DFT results

| compound | case | method | remark | result |
|---|---|---|---|---|
| aluminum nitride | Zn_Al–Mg_Al, charge +1, spin 3/2, about C1 symmetry, nucleus: N with 3 Al at 1.89 to 1.92 Å and 1 Zn at 2.07 Å, 6.12 Å from the atom with the most spin | r2SCAN on HSE06 geometries | the ground state is unsure | ¹⁴N nuclear quadrupole coupling constant 3.93 MHz; integrated spin magnetization in the atom's Voronoi volume 0.431 electrons |
| zinc-blende boron nitride | S_N–C_N, charge +1, spin 1/2, about Cs symmetry, nucleus: N with 4 B at 1.53 to 1.59 Å, 2.57 Å from the atom with the most spin, mean of 2 alike | DD-PBE0 on HSE06 geometries | the sign means little, as η is near 1 | ¹⁴N nuclear quadrupole coupling constant 0.48 MHz |